Computed values

According to optB88-vdW, Ga2 Ir1 Sc1 [#63] (remark: doubtful: it includes the strain energy of another functional's geometry) has a formation energy per atom of -0.73 eV/atom. At the rSCAN level, MgZr2C [R3m] (remark: doubtful: it includes the strain energy of another functional's geometry) shows a formation energy per atom of -0.57 eV/atom. At the LDA level, C1 Mo3 N3 Zr1 [#38] (remark: doubtful: it includes the strain energy of another functional's geometry) shows a formation energy per atom of -0.76 eV/atom. At the WC level, vacancy-ordered double perovskite Cs2SnCl6 [#225] shows a formation energy per atom of -1.60 eV/atom.